Task: estimate the PBEsol + Boltzmann transport with a constant mean free path result for TiCuGe in Pnma (r2SCAN structure, axes b < a < c) (remark: not checked against measurements).
Answer: Δρ_⊥/ρ_0 (orbital, averaged over three axes, Bλ = 100 T·nm) 1.8 %, Δρ_⊥/ρ_0 (orbital, averaged over three axes, Bλ = 1000 T·nm) 46 %, ordinary (orbital) longitudinal magnetoresistance averaged over three axes at a field–mean-free-path product of 100 T nm 1.1 % and ordinary (orbital) longitudinal magnetoresistance averaged over three axes at a field–mean-free-path product of 1000 T nm 26 %